Simulation summary

We ran HSE06 on a Ge dangling bond (backed by three O) with P in place of the Ge near the interface of GeO2 on Ge(001) (3.6 Å into the amorphous GeO2 from interface 2) (remark: one site in one model) and found that its total spin moment in charge state 0 is 0.00 μ_B, its length of the shortest bond formed by the P atom, with O, charge state 0 is 1.610 angstrom and its q_IAO(P), charge state 0 is 1.27 e. When C on O's site next to W on Hf's site in monoclinic HfO2 (space group P21/c) (charge +2, on the O site with 3 Hf at 2.04 to 2.14 Å, atom: C with 1 O at 1.48 Å, 1 W at 1.88 Å and 1 Hf at 2.33 Å, part of the defect) is calculated with PBEsol ΔSCF on r2SCAN geometries (remark: such values missed their lab check), the C 1s XPS chemical shift vs. interstitial C (q = +4) is -7.32 eV. When cation-codoped polar orthorhombic ZrO2 containing Si (3.12% of cation sites) and Sn (3.12% of cation sites) (stress-free, one quasi-random Zr30SiSnO64 cell, uniform polarization reversal through the tetragonal structure) is calculated with r2SCAN+rVV10 (remark: not checked against measurements), the energy of the switched state relative to the initial state, with the dopant sites unchanged is 5.1 meV per formula unit and the ½ΔP on switching, c-axis component is 41.5 μC cm⁻². We ran B3LYP-D4/C-PCM on the fifth transition state in the aqueous cleavage of the Si-Si bond of SiHF2-SiH3 (a cluster model of silicon) by NH2O⁻ (3 further explicit waters, etchant at 1 mol/L, associative path; at this point: H transfer) and found that its length of the Si–Si bond to the leaving group is 5.408 angstrom and its abs(ν_imag) is 1109 cm^-1. When F-adsorbed GaAs(110) (θ = 17.7 F/nm², initially adsorbate-free surface) (1.35 nm² cell) is calculated with r2SCAN+rVV10 (remark: a rebuilt layer, which a real surface needn't reach), the mean Bader charge of lifted surface Ga bonded to 6 F from the added atoms, before modification is 0.68 e and the post-modification mean Bader charge, lifted surface Ga bonded to 6 added F is 2.21 e. When O vacancy in the vicinity of the a-SiO2/a-Al2O3 interface (1.2 Å into the amorphous Al2O3 from interface 2, total charge +1, reaction: H in the O vacancy → the vacancy + H on a nearby anion) is calculated with HSE06 + transition-state theory with a kT/h prefactor (remark: one path at one site in one model; may include a change elsewhere in the stack; more than one step, with one saddle converged; not checked against measurements), the log₁₀ of the forward reaction rate (s⁻¹) including zero-point energy at 125 °C is -19.0, the log₁₀ of the forward reaction rate (s⁻¹) including zero-point energy at 400 °C is -5.7, the log10(k_reverse [s⁻¹]) at 125 °C, incl. ZPE is -2.2 and the log10(k_reverse [s⁻¹]) at 400 °C, incl. ZPE is 4.2. When the gas-phase ligand exchange Cu(dmap)2 + AlCl3 → Cu(dmap)Cl + Al(dmap)Cl2 (dmap: 1-dimethylamino-2-propoxide) is calculated with ωB97X-D3(BJ), the ΔS of reaction at 1 bar and 298 K is 22.9 J/(mol K) and the reaction zero-point energy change ΔE_ZPE is 4.8 kJ mol⁻¹. We ran harmonic transition-state theory on RPBE//rev-vdW-DF2 on the surface step Ir(acac)3* → Ir(CH3C(O)CC(CH3)O)(acac)2* + H* on a slab of Ir(211) carrying 2.2 preadsorbed B atoms per nm² (1.82 nm² cell, acac: acetylacetonate) (remark: may be too fast, as any rise to the separated fragments isn't counted) and found that its log10(k_f/s⁻¹) at 200 °C is 3.6, its log10(k_f/s⁻¹) at 300 °C is 5.3, its log10(k_f/s⁻¹) at 400 °C is 6.5 and its log10 of the reactive uptake coefficient per gas-surface collision at T = 300 °C is -15.9. We ran HSE06 on the aluminum–hydrogen complex (Al_Si–H_i) in 4H-SiC (on the quasi-cubic site of Si, net spin 1 μB at charge -1 and 0 μB at charge -2) (remark: one charge is never the lowest (negative U); the pair isn't bound at some charges; such values missed their lab check) and found that its spectral width of the emission at T = 0 K (h⁺ capture, initial q = -2) is 0.48 eV. We ran transition-state theory on RPBE with r2SCAN+rVV10's prefactor on a single Au adatom on Cu(100) under 1.5% of biaxial tension (remark: not checked against measurements) and found that its surface-diffusion hop rate per path, lowest-barrier direction, 25 °C is 9800 s⁻¹, its surface-diffusion hop rate per path, lowest-barrier direction, 100 °C is 460000 s⁻¹, its surface-diffusion hop rate per path, lowest-barrier direction, 250 °C is 3.7e+07 s⁻¹ and its surface-diffusion hop rate per path, lowest-barrier direction, 400 °C is 4.3e+08 s⁻¹. When an In atom (in C4H10InO3; bonded to O and C, and to 2 O of the surface) of the adsorbed product of the step O-InEt2* + O3 → O-InEt(OOOEt)* (earlier: InEt3 binds at O-H and loses Et as C2H6) on α-cristobalite SiO2 (101) with silanol number α_OH = 4.9 nm⁻² (single silanols) (coverage 0.61 per nm²) is calculated with r2SCAN+rVV10 (remark: the product may have lower forms), the In–O bond length is 2.10 angstrom, the In–C bond length is 2.14 angstrom, the shortest In–O_surf bond distance is 2.06 angstrom, the longest In–O bond length to the surface is 2.37 angstrom and the height z (z = 0 at the top heavy atom of the adsorbate-free surface) is 1.2 angstrom. We ran r2SCAN ΔSCF on r2SCAN+rVV10 geometries on a surface Cu atom (bonded to O, and to Cl of the adsorbate; 0.8 Å below the adsorbate-free surface's top heavy atom; one of 2 alike) beside reacted Si2Cl6 (split into Cl4Si2 (on Cu and O) and 2 × Cl (on Cu)) on bare Cu2O(111) (coverage 0.81 per nm²) (remark: its lab check passed, but had no case like this; another termination may be more stable; the surface is metastable, as it has a lower form; its calibration, in a metal, may not carry over; other products may be lower; less sure for a transition metal in a compound) and found that its E_B(Cu 2p3/2) (adsorbate-free surface E_vac = 0, calibrated to one experimental line) is 937.48 eV. We ran HSE06 (partly with r2SCAN force constants) + T-matrix and Boltzmann transport on interstitial H in ZnInGaO4 (space group R3m) (ordered model, charge +1, no free-carrier scattering, 1e20 defects/cm³, 300 K, relaxation-time approximation) (remark: the same calculation in r2SCAN missed its lab check on dopants that give free carriers; the defect's scattering is probably a little low; the real, disordered material conducts heat much less well; rough, as an atom is too loosely held to be harmonic) and found that its cutoff phonon mean free path for 50% accumulation of κ_lat is 200 nm. When the chlorine–hydrogen complex (Cl_O–H_i) in monoclinic ZrO2 (charge -1, spin 1/2, on the O site with 3 Zr at a mean 2.09 Å, about C1 symmetry, nucleus: Zr with 7 O at 2.05 to 2.34 Å and 1 Cl at 3.28 Å, 4.02 Å from the atom with the most spin) is calculated with PBEsol on HSE06 geometries (remark: not checked against measurements; the sign means little, as η is near 1), the ⁹¹Zr nuclear quadrupole coupling constant (NQCC) is -28.0 MHz. When the reaction Al(C2H5)* + 2 F* → Al vacancy + AlF2(C2H5)(g) at a top Al atom (originally bonded to 5 F) on α-AlF3(11-20) (1.39 nm² cell) is calculated with ωB97M-V//r2SCAN+rVV10 (remark: not checked against measurements), the ΔE_des of the etch product is 4.07 eV. We ran HSE06 on r2SCAN geometries on an O atom (bonded to 1 In, 1 Ga and 1 Zn; to 2 In, 1 Ga and 1 Zn without the defect; 2.43 Å from the defect) at an O vacancy holding two H (charge +2; as one H on metal and a hydroxyl; the missing O was bonded to 2 In and 1 Zn; nearest metals In at 1.8 Å, Zn at 2.5 Å, Zn at 2.7 Å, In at 2.8 Å and Zn at 3.2 Å) in amorphous InGaZnO_x (In/Ga/Zn molar ratio 2/1/2) (remark: such values missed their lab check; a learned potential made the glass; the structure isn't a minimum in HSE06; includes a lasting rearrangement of the glass) and found that its ¹⁷O C_Q is 4.74 MHz. We ran optB88-vdW//rev-vdW-DF2 on Mo(s) formation from Mo(CH2CHCHCH2)3(g) and 5 NH3(g) with 5 HCN(g) and 7 CH4(g) as by-products (remark: this method missed its lab check, putting depositions too far uphill) and found that its reaction energy from total electronic energies is 1.70 eV, its Gibbs free energy of reaction at 200 °C and 1 bar partial pressure of each gas is -3.52 eV, its Gibbs free energy of reaction at 300 °C and 1 bar partial pressure of each gas is -4.46 eV and its Gibbs free energy of reaction at 400 °C and 1 bar partial pressure of each gas is -5.39 eV. We ran r2SCAN-D4/SMD//B3LYP-D4 on the wet chemical oxidation of the Si-Si bond of SiH2F-SiH3 (Si cluster model) with aqueous H2SO5 (3 further explicit waters, etchant at 1 mol/L, its parts already together, multistep oxidation) (remark: this method missed its lab check; the change with temperature is unreliable) and found that its lg(k/s⁻¹) per bond from Eyring theory at 80 °C and c(preassociated etchant) = 1 mol/L is 0.0 and its lg(k/s⁻¹) per bond from Eyring theory at 130 °C and c(preassociated etchant) = 1 mol/L is 0.5. When the gas-phase reaction IrCl3 + N2H4 → Ir(NH2NH)Cl2 + HCl is calculated with ωB97M-V//ωB97X-D3(BJ) (remark: this method missed its lab check on activation energies; strong spin-orbit coupling is left out), the enthalpy of the transition state at 298 K relative to the separated reactants for step 1 of 2 on the triplet pathway is -58.0 kJ mol⁻¹. We ran r2SCAN+rVV10 on a shorted capacitor of tetragonal (P4mm) PbZr0.5Ti0.5O3 (001) between Rh-ended RhAl(001) electrodes (16 cation planes thick, ending in (Zr,Ti)O2 below and PbO above, ordered alloy, CsCl-type RhAl strained to fit the film, abrupt single-domain model, polarized away from the top interface, planes counted from the interface that the polarization points away from) (remark: not checked against measurements; the electrode is strained by up to 5.2%) and found that its average cation charge from Bader analysis in cation layer 7 is 1.40 e, its average cation charge from Bader analysis in cation layer 8 is 2.47 e, its average cation charge from Bader analysis in cation layer 9 is 1.40 e, its average cation charge from Bader analysis in cation layer 10 is 2.47 e, its average cation charge from Bader analysis in cation layer 11 is 1.40 e and its average cation charge from Bader analysis in cation layer 12 is 2.47 e. We ran r2SCAN on HSE06 geometries on a pair made of a substitutional gold dopant and a vanadium interstitial in diamond cubic Si (charge 0, spin 1, about C3v symmetry, nucleus: Si with 4 Si at 2.36 to 2.42 Å and 1 V at 2.74 Å, 2.74 Å from the atom with the most spin, mean of 3 alike) and found that its Voronoi spin population of the atom is 0.075 electrons. When F on O's site in theta-Al2O3 (space group C2/m) (on the O site with 3 Al neighbours at a mean 1.79 Å, net spin 0 μB at charge +1 and 1 μB at charge 0, in a metastable form at charge +1) is calculated with r2SCAN (remark: one charge is never the lowest (negative U); from an extrapolated curve; such values missed their lab check), the Franck–Condon shift d_FC in charge state 0, from the geometry of charge state +1 is 2.23 eV and the dimensionless Huang–Rhys coupling constant S for the defect relaxing in charge state 0 from its charge +1 geometry is 38. We ran rev-vdW-DF2//r2SCAN+rVV10 on the reaction CoCp(CO)2 → Co(C5H5)(CO)* + CO* (dissociative adsorption) on bare Ag(111) facet (1.15 nm² cell) (remark: not checked against measurements) and found that its reactant adsorption energy (negative if bound) is -0.52 eV, its E_rxn (product vs. separated reactants) is 0.13 eV and its reaction energy for the lowest-energy site found, from separated reactants to product is 0.06 eV. When interstitial O next to a vacancy of Ni in Ni5Al3 (space group Cmmm) (vacancy on the 2a Ni site, with the a axis shorter than b) is calculated with RPBE (remark: not checked against measurements; a lower pair with a displaced host atom isn't counted), the ΔE_f relative to the most stable O site (Ni-rich limit set by E_f = 0 for a native defect) is 0.74 eV, the ΔE_f relative to the most stable O site (Al-rich limit set by E_f = 0 for a native defect) is 0.74 eV and the relative formation energy of O (most stable site = 0) at chemical potentials midway between the two limits is 0.74 eV. We ran r2SCAN on ZrN (space group Fm-3m) (in biaxial tension in (110), equal strains in the plane, free along its normal) and found that its energy relative to the unstrained crystal at 0.8% in-plane biaxial strain is 2.4 meV atom⁻¹, its energy relative to the unstrained crystal at 2% in-plane biaxial strain is 14.4 meV atom⁻¹, its energy relative to the unstrained crystal at 4% in-plane biaxial strain is 55.7 meV atom⁻¹, its energy relative to the unstrained crystal at 6% in-plane biaxial strain is 122.0 meV atom⁻¹ and its energy relative to the unstrained crystal at 8% in-plane biaxial strain is 210.1 meV atom⁻¹. When a Ga atom (bonded to 4 O; 3.74 Å from the defect) at interstitial H (charge +1; as a hydroxyl; nearest metals Zn at 2.4 Å, Zn at 2.5 Å, Ga at 2.6 Å, Zn at 2.7 Å and Ga at 3.0 Å) in gallium zinc oxide (amorphous, 2 Ga per 1 Zn) is calculated with HSE06 on r2SCAN geometries (remark: such values missed their lab check; a learned potential made the glass; includes a lasting rearrangement of the glass), the ⁷¹Ga quadrupolar coupling constant C_Q is 16.1 MHz. We ran PW6B95-D3(BJ)//ωB97X-D3(BJ) on the gas-phase silylation Ni(tmeda)Cl2 + SiH2Cl2 → Ni(SiHCl2)(tmeda)Cl + HCl (tmeda: tetramethylethylenediamine) (remark: not checked against measurements; spin-contaminated) and found that its 298 K activation enthalpy for the singlet channel measured from the separated-reactant asymptote is 117.7 kJ mol⁻¹. We ran RPBE ΔSCF on r2SCAN+rVV10 geometries on an N atom (bonded to 2 C and Si, and to Pd of the surface; one of 2 alike) of intact adsorbed SiMe2(NMe2)2 on bare (111)-oriented palladium surface (coverage 0.95 per nm²) (remark: not checked against measurements) and found that its N 1s CLS (reference: N bonded to 2 C and Si in gaseous BDMADMS, adsorbate-free surface WF added) is 0.61 eV. We ran r2SCAN on a Ga atom (bonded to 4 O at 1.85 to 1.92 Å) in Ga2O3 in the amorphous phase (defect-free, quenched sample 6) (remark: such values missed their lab check; a learned potential made the glass) and found that its ⁷¹Ga quadrupolar coupling constant C_Q is 7.5 MHz and its asymmetry parameter η of the electric field gradient tensor is 0.77. We ran r2SCAN on an O atom (bonded to 4 In at 2.07 to 2.37 Å) in amorphous In-Zn oxide (In:Zn = 5:1) (defect-free, quenched sample 4) (remark: such values missed their lab check; a learned potential made the glass) and found that its ¹⁷O C_Q is 2.21 MHz and its asymmetry parameter η of the electric field gradient tensor is 0.58. We ran HSE06 (relaxed in HSE06) on one H trapped in an O vacancy in amorphous SnO2 (remark: a learned potential made the glass; not checked against measurements; the RPA puts such levels lower in energy; some of its traps are shallow in r2SCAN, and may ionise in a larger cell; at some sites another trap is over 1 eV lower) and found that its SD of the (+1/-1) CTL over sites is 0.45 eV and its standard deviation of the (+1/-1) charge transition level over sites, after any downhill hop in each charge state is 0.50 eV. When hafnium-site copper (Cu_Hf) in HfSiO4 (space group I4_1/amd) (charge -3, atom: Si with 4 O at 1.59 to 1.65 Å, 3.0 Å from the defect) is calculated with r2SCAN ΔSCF (remark: such values missed their lab check; the frozen core may make Si's shifts 10 to 20% too large), the Si 2p BE shift vs. pristine crystal is -1.34 eV, the initial-state contribution to the Si 2p core-level shift relative to the perfect crystal is -1.33 eV and the final-state relaxation contribution to the Si 2p BE shift from the perfect-lattice value is -0.01 eV.